Crystal & Case & Method & Remark & ¹⁷O C_Q [MHz] \\
\hline
am-InGaZnO₄ & O atom (bonded to 3 Ga; to 1 In and 2 Ga without the defect; 3.70 Å from the defect) at an O vacancy holding one H (charge -1; as H on metal; the missing O was bonded to 3 In and 1 Ga; nearest metals Ga at 1.5 Å, Zn at 1.9 Å, Ga at 2.2 Å, Zn at 3.2 Å and Ga at 3.3 Å) & HSE06 on r2SCAN geometries & such values missed their lab check; a learned potential made the glass; metals trap two of the electrons, and in HSE06 such forms are almost never as stable as charge +1 & 4.65 \\